Simulation summary

TaRuRhCu (Pmmm, #47) by MACE-MPA-0 (machine-learned potential) → E_f -0.31 eV atom⁻¹
Mg3Zn3S2Se4 (Cm), +2% uniaxial strain along [010] by HSE06 hybrid DFT → computed smallest valence-to-conduction band gap at the same k-point 3.015 eV, strain energy 1.856 meV/atom, tension-positive uniaxial stress 1.254 GPa